compound & system & method & remark & thermochemical reaction threshold ΔE(0 K) [eV] \\
\hline
gas-phase dissociative electron attachment e⁻ + YCp2(SH) → YCp(SH)⁻ + Cp & - & PBE0-D3(BJ)//ωB97X-D3(BJ) & not checked against measurements & 3.80 \\
the gas-phase dissociative ionization e⁻ + InMe2(iBu) → InMe(iBu)⁺ + CH3 + 2 e⁻ & - & CCSD(T)//ωB97X-D3(BJ) & not checked against measurements & 8.30 \\
the gas-phase dissociative electron attachment e⁻ + PMe2(SiMe3) → PMe2 + SiMe3⁻ & - & r2SCAN-D4//ωB97X-D3(BJ) & not checked against measurements & 2.14 \\
gas-phase dissociative ionization e⁻ + Co(acac)(CO) → Co(acac)⁺ + CO + 2 e⁻ & acac: acetylacetonato & ωB97M-V//ωB97X-D3(BJ) & not checked against measurements & 8.20 \\
gas-phase dissociative electron attachment e⁻ + InCl2(NMe3) → InCl2⁻ + NMe3 & - & CCSD(T)//ωB97X-D3(BJ) & not checked against measurements & -2.14 \\
gas-phase dissociative electron attachment e⁻ + InF3(OMe2) → InF2(OMe2) + F⁻ & - & CCSD(T)//ωB97X-D3(BJ) & not checked against measurements & 1.47 \\
gas-phase dissociative ionization e⁻ + WO2(NMe2) → WO2 + NMe2⁺ (rearranged) + 2 e⁻ & - & ωB97M-V//ωB97X-D3(BJ) & not checked against measurements; spin-contaminated & 10.06 \\
gas-phase dissociative ionization e⁻ + BMe2(acac) → BMe2⁺ + acac + 2 e⁻ & acac: acetylacetonato & B2GP-PLYP-D3(BJ)//ωB97X-D3(BJ) & not checked against measurements & 11.64 \\
gas-phase ion-pair formation e⁻ + Si(NMe2)2 → Si(NMe2)⁻ + NMe2⁺ (rearranged) + e⁻ & - & B2GP-PLYP-D3(BJ)//ωB97X-D3(BJ) & not checked against measurements; a ground state's spin is unsure & 9.18 \\
the gas-phase dissociative ionization e⁻ + Pd(NH2)(acac) → Pd(acac)⁺ + NH2 + 2 e⁻ & acac: acetylacetonato & PBE0-D3(BJ)//ωB97X-D3(BJ) & not checked against measurements & 9.61 \\
gas-phase ionizing electron–AsH$_2$(NiPr$_2$) collision yielding AsH$_2$ + NiPr$_2$⁺ + 2e (fragment ion rearranged) & - & B2GP-PLYP-D3(BJ)//ωB97X-D3(BJ) & not checked against measurements & 6.78 \\
dissociative ionization of gaseous HfF$_4$(OH$_2$) to HfF$_4$⁺ + H$_2$O + 2e⁻ by electron impact & - & CCSD(T)//ωB97X-D3(BJ) & not checked against measurements & 15.08 \\
gas-phase ion-pair formation e⁻ + Sn(tBu)(NMe2)3 → Sn(tBu)(NMe2)2⁻ + NMe2⁺ (rearranged) + e⁻ & - & ωB97M-V//ωB97X-D3(BJ) & not checked against measurements & 6.20 \\
the gas-phase ion-pair formation e⁻ + NbCl4(NHtBu) → NbCl4⁻ + NHtBu⁺ (rearranged) + e⁻ & - & ωB97M-V//ωB97X-D3(BJ) & not checked against measurements & 4.77 \\
the gas-phase dissociative ionization e⁻ + LaEt2(OH) → LaEt(OH)⁺ (rearranged) + C2H5 + 2 e⁻ & - & r2SCAN-D4//ωB97X-D3(BJ) & not checked against measurements & 7.08 \\
gas-phase dissociative ionization e⁻ + TiCl4(NCMe) → TiCl3(NCMe)⁺ + Cl + 2 e⁻ & NCMe: acetonitrile & CCSD(T)//ωB97X-D3(BJ) & not checked against measurements; some of this molecule's thresholds have a large triples correction & 10.19 \\
gas-phase dissociative ionization e⁻ + ScCp2Br → ScCp2 + Br⁺ + 2 e⁻ & - & PBE0-D3(BJ)//ωB97X-D3(BJ) & not checked against measurements & 16.08 \\
electron-impact ion-pair formation from gas-phase Cr(C$_6$H$_6$)(CO)$_2$ producing Cr(CO)$_2$⁻ and C$_6$H$_6$⁺ & - & r2SCAN-D4//ωB97X-D3(BJ) & not checked against measurements; a ground state's spin is unsure & 10.53 \\
the gas-phase ion-pair formation e⁻ + SbMe2(NHtBu) → SbMe2⁻ + NHtBu⁺ (rearranged) + e⁻ & - & B2GP-PLYP-D3(BJ)//ωB97X-D3(BJ) & not checked against measurements & 6.68 \\
gas-phase dissociative electron attachment e⁻ + W(CO)4(NMe3) → W(CO)4⁻ + NMe3 & - & r2SCAN-D4//ωB97X-D3(BJ) & not checked against measurements & -0.40 \\
gas-phase dissociative electron attachment e⁻ + BH(iPr)2 → BH(iPr) + iPr⁻ & - & r2SCAN-D4//ωB97X-D3(BJ) & not checked against measurements & 4.19 \\
gas-phase dissociative ionization e⁻ + CrO2(OH)(OiPr) → CrO2(OiPr) + OH⁺ + 2 e⁻ & - & PBE0-D3(BJ)//ωB97X-D3(BJ) & not checked against measurements; the double hybrid and the other functionals disagree & 16.26 \\
gas-phase dissociative electron attachment e⁻ + YEt2(NH2) → YEt(NH2) + C2H5⁻ & - & PBE0-D3(BJ)//ωB97X-D3(BJ) & not checked against measurements & 2.98 \\
gas-phase dissociative ionization e⁻ + GaMe2(SiMe3) → GaMe2 + SiMe3⁺ + 2 e⁻ & - & CCSD(T)//ωB97X-D3(BJ) & not checked against measurements & 9.26 \\